DFT results

DFT (PBEsol) run on CuBiW2O8 [P1], +1% biaxial strain in the (001) plane, other dimensions held finished: ε(0) = 43.8